DFT results

With r2SCAN, we obtain for Br2 Cl1 I3 Rb2 Zr1 (space group Cm, monoclinic) (remark: doubtful: the cell and its end members may not have kept one structure) a formation energy referenced to the I4mm phases of Rb2ZrClBr5 and Rb2ZrClI5 of -6.620 meV per atom.